Relaxed structures from a DFT study of CH adsorbed on Al-terminated Ni2Al3(10-11)

They can include metastable forms and reference structures, such as a clean host or a free molecule. Learned potentials proposed many of the starting structures, and made any amorphous part.

A slab (Al60CHNi30), relaxed in rev-vdW-DF2 with the first 50 atoms held:
92
Lattice="11.7163 0 0 -5.5533 10.3166 0 0 0 22.5" pbc="T T F"
Al 5.361 1.13 6
Al 1.908 3.193 6
Al -1.546 5.256 6
Al 6.716 7.32 6
Al 3.262 9.383 6
Al 2.685 0.572 6.107
Al 8.154 1.882 6.054
Al -0.769 2.635 6.107
Al 4.7 3.946 6.054
Al 7.493 4.698 6.107
Al 1.246 6.009 6.054
Al 4.039 6.762 6.107
Al -2.208 8.072 6.054
Al 0.585 8.825 6.107
Al 6.055 10.136 6.054
Ni 9.837 0.777 7.418
Ni 6.383 2.841 7.418
Ni 2.929 4.904 7.418
Ni -0.524 6.967 7.418
Ni -3.978 9.031 7.418
Ni 7.162 0.221 7.528
Ni 3.708 2.284 7.528
Ni 0.254 4.348 7.528
Ni -3.2 6.411 7.528
Ni 5.063 8.474 7.528
Al 2.598 0.427 8.839
Al -0.856 2.49 8.839
Al 7.407 4.553 8.839
Al 3.953 6.617 8.839
Al 0.499 8.68 8.839
Al 5.391 1.179 8.892
Al 8.184 1.932 8.946
Al 1.937 3.243 8.892
Al 4.73 3.995 8.946
Al -1.517 5.306 8.892
Al 1.276 6.059 8.946
Al 6.746 7.369 8.892
Al -2.178 8.122 8.946
Al 3.292 9.433 8.892
Al 6.085 10.185 8.946
Ni 7.074 0.074 10.257
Ni 3.62 2.138 10.257
Ni 0.166 4.201 10.257
Ni -3.287 6.264 10.257
Ni 4.975 8.328 10.257
Ni 0.945 1.582 10.366
Ni 9.207 3.645 10.366
Ni 5.753 5.708 10.366
Ni 2.299 7.771 10.366
Ni -1.155 9.835 10.366
Al 8.098 1.803 11.64
Al 1.201 5.923 11.64
Al -2.259 7.983 11.64
Al 5.999 10.049 11.641
Al 2.617 0.459 11.721
Al -0.85 2.51 11.709
Al 4.646 3.857 11.654
Al 7.425 4.576 11.713
Al 3.963 6.644 11.712
Al 0.513 8.695 11.709
Al 5.408 1.216 11.789
Al 1.957 3.278 11.788
Al -1.491 5.344 11.767
Al 6.766 7.408 11.767
Al 3.309 9.476 11.767
Ni 0.831 1.389 13.172
Ni 6.439 2.934 13.238
Ni 9.115 3.453 13.201
Ni 2.987 4.997 13.237
Ni 5.647 5.532 13.212
Ni 2.173 7.6 13.2
Ni -1.271 9.645 13.174
Ni 9.862 0.867 13.272
Ni -0.457 7.031 13.273
Ni -3.94 9.094 13.282
Al 7.949 1.627 14.431
Al 1.118 5.709 14.431
Al -2.355 7.791 14.421
Al 5.875 9.877 14.422
Al 2.681 0.568 14.466
Al 5.28 1.156 14.499
Al -0.694 2.681 14.479
Al 1.967 3.135 14.497
Al 4.574 3.734 14.454
Al 7.537 4.742 14.477
Al -1.541 5.222 14.468
Al 4.052 6.823 14.476
Al 6.698 7.294 14.484
Al 0.587 8.915 14.479
Al 3.229 9.373 14.469
C 3.623 2.144 15.359
H 3.642 2.177 16.463

A slab (Al60CHNi30), relaxed in rev-vdW-DF2 with the first 50 atoms held:
92
Lattice="11.7163 0 0 -5.5533 10.3166 0 0 0 22.5" pbc="T T F"
Al 5.361 1.13 6
Al 1.908 3.193 6
Al -1.546 5.256 6
Al 6.716 7.32 6
Al 3.262 9.383 6
Al 2.685 0.572 6.107
Al 8.154 1.882 6.054
Al -0.769 2.635 6.107
Al 4.7 3.946 6.054
Al 7.493 4.698 6.107
Al 1.246 6.009 6.054
Al 4.039 6.762 6.107
Al -2.208 8.072 6.054
Al 0.585 8.825 6.107
Al 6.055 10.136 6.054
Ni 9.837 0.777 7.418
Ni 6.383 2.841 7.418
Ni 2.929 4.904 7.418
Ni -0.524 6.967 7.418
Ni -3.978 9.031 7.418
Ni 7.162 0.221 7.528
Ni 3.708 2.284 7.528
Ni 0.254 4.348 7.528
Ni -3.2 6.411 7.528
Ni 5.063 8.474 7.528
Al 2.598 0.427 8.839
Al -0.856 2.49 8.839
Al 7.407 4.553 8.839
Al 3.953 6.617 8.839
Al 0.499 8.68 8.839
Al 5.391 1.179 8.892
Al 8.184 1.932 8.946
Al 1.937 3.243 8.892
Al 4.73 3.995 8.946
Al -1.517 5.306 8.892
Al 1.276 6.059 8.946
Al 6.746 7.369 8.892
Al -2.178 8.122 8.946
Al 3.292 9.433 8.892
Al 6.085 10.185 8.946
Ni 7.074 0.074 10.257
Ni 3.62 2.138 10.257
Ni 0.166 4.201 10.257
Ni -3.287 6.264 10.257
Ni 4.975 8.328 10.257
Ni 0.945 1.582 10.366
Ni 9.207 3.645 10.366
Ni 5.753 5.708 10.366
Ni 2.299 7.771 10.366
Ni -1.155 9.835 10.366
Al 8.105 1.814 11.641
Al -2.244 7.997 11.641
Al 2.622 0.445 11.723
Al -0.851 2.52 11.723
Al 1.957 3.276 11.736
Al 4.654 3.836 11.667
Al 7.418 4.562 11.706
Al 1.172 5.916 11.667
Al 3.995 6.687 11.742
Al 0.502 8.694 11.706
Al 5.997 10.039 11.662
Al 5.422 1.209 11.786
Al -1.505 5.347 11.786
Al 6.798 7.405 11.761
Al 3.298 9.495 11.761
Ni 2.968 4.969 13.059
Ni 5.652 5.551 13.148
Ni 2.209 7.607 13.148
Ni 0.84 1.406 13.166
Ni 9.092 3.449 13.24
Ni -1.273 9.64 13.24
Ni 9.883 0.854 13.282
Ni 6.429 2.952 13.317
Ni -0.448 7.061 13.317
Ni -3.933 9.107 13.282
Al 7.915 1.486 14.392
Al 1.905 3.191 14.425
Al 7.591 4.886 14.418
Al -2.443 7.673 14.392
Al 0.704 8.999 14.419
Al 2.687 0.624 14.502
Al 5.227 1.216 14.495
Al -0.725 2.661 14.503
Al 4.579 3.86 14.527
Al -1.406 5.178 14.494
Al 1.229 5.862 14.528
Al 6.543 7.363 14.452
Al 3.382 9.251 14.452
Al 5.961 9.979 14.491
Al 3.943 6.601 14.62
C 2.924 4.896 15.343
H 2.774 4.642 16.407
